DFT results

[DFT (PBEsol)] NiTeS2 (space group R-3m), (11-20) surface, 5.1 Å film: vacuum work function = 5.00 eV
[DFT (r2SCAN)] Ti4AlCN2 (space group P63/mmc), P substituting for N, 25% P: length of lattice vector a = 3.057 angstrom, cell parameter along the c axis = 24.09 angstrom, average distance from the dopant site to its 6 nearest neighbors = 2.433 angstrom, atomic volume change ΔΩ/Ω0 = 6.401 %
[r2SCAN+rVV10] B-type Sc2O3 (space group #12), Pt_Sc (site 3 of 3), 1/12 substitution: cell spin magnetic moment = 1 μ_B, largest local magnetic moment (spin contribution) = 0.518 μ_B
[DFT (PBEsol)] cubic Nb4SbSe8(001) slab (space group #216), 5.3-Å-thick slab: surface formation energy = 0.40 J m-2